Calculated properties

[PBEsol on r²SCAN geometries] Ru on W's site in amorphous Ni55W45, mean over sites (remark: not checked against measurements; a learned potential made the glass; only 1 site gave a value): E_sub with μ_Ru and μ_W set to the bulk elements = 0.12 eV
[RPBE on rescaled rev-vdW-DF2 geometries] Pt substituting for one Ti atom at a depth of 1.3 Å in Al-terminated γ-TiAl(110), hkl relative to the axes of the 4-atom unit cell (remark: the same calculation in rev-vdW-DF2 missed its lab check on pure metals): E_f(Pt_Ti) with respect to solid Pt and Ti = -1.24 eV, segregation energy E_seg with respect to the same type of site at a depth of 4.2 Å (negative if this site is favoured) = -0.36 eV
[BEEF-vdW on rescaled rev-vdW-DF2 geometries] one copper atom incorporated substitutionally on the silicon sublattice of tetragonal MoSi2 at 4.5 Å below the Mo/Si-terminated (110) surface (remark: the same calculation in rev-vdW-DF2 missed its lab check on pure metals; run without spin, though it may be magnetic): E_f(Cu_Si) with respect to solid Cu and Si = 1.76 eV
[rev-vdW-DF2] Ta in place of one Rh atom in the top plane of the Rh(111) surface (remark: this method missed its lab check on pure metals): E_f(Ta_Rh) with respect to solid Ta and Rh = -1.79 eV, segregation energy E_seg with respect to the same type of site at a depth of 4.3 Å (negative if this site is favoured) = 0.29 eV